Calculated properties

Cu2ZnGeTeS3 in P1 by r²SCAN+rVV10 (remark: the crystal is unstable) → energy released on O2 uptake 7.43 eV per molecule
BiSbTe in Pnma by HSEsol (remark: the crystal is unstable) → energy released on O2 uptake 4.78 eV per molecule
V3Al2C in P4132, species: O2 by r2SCAN meta-GGA → energy released on O2 uptake 10.53 eV per molecule, first-step O2 uptake by mass 7.3 %
GaZn2NaSe4 in I-4 by r²SCAN+rVV10 (remark: the crystal is unstable) → energy released on O2 uptake 5.63 eV per molecule
AlCuTeS in I212121 by r²SCAN+rVV10 (remark: the crystal is unstable) → energy released on O2 uptake 12.29 eV per molecule
RbCuZrS3 in Cmcm by r²SCANh → energy released on O2 uptake 5.25 eV per molecule, first-step O2 uptake by mass 9.5 %
HfMoSb4 in Cm by HSEsol → energy released on O2 uptake 9.62 eV per molecule
chalcopyrite SnMgP2 by r2SCAN meta-GGA → energy released on O2 uptake 9.24 eV per molecule, first-step O2 uptake by mass 3.9 %
HfAu3Te4 in P-43m by r²SCAN+rVV10 (remark: the crystal is unstable) → energy released on O2 uptake 9.98 eV per molecule
CoSbS in P213 by r²SCAN+rVV10 (remark: the crystal is unstable) → energy released on O2 uptake 4.65 eV per molecule
ordered CdTe0.25Se0.25S0.5 in I-42m by r²SCAN+rVV10 (remark: the crystal is unstable) → energy released on O2 uptake 4.02 eV per molecule